DFT results

| crystal | space group | system | method | formation energy from the elements [eV per atom] |
|---|---|---|---|---|
| monoclinic ordered Mg0.25Cd0.25Zn0.5O | C2 | C2 site ordering | r²SCAN | -1.82 |